a single Pd adatom on Rh(100)
functional: DFT-PBEsol
remark: the same calculation in r2SCAN+rVV10 missed its lab check on metal adatoms
adsorption energy relative to the free atom (negative = bound): -4.247 eV

P/Ag(111) (single adatom)
functional: r2SCAN+rVV10
remark: not checked against measurements
adsorption energy relative to the free atom (negative = bound): -2.908 eV